W [Im-3m, No. 229], in shear on (110) along [001], other stresses relaxed by r²SCAN => minimum W–W distance at maximum stress among atoms that are neighbors in the unstrained crystal 2.58 Å, length of the longest original W–W bond at the stress maximum 3.37 Å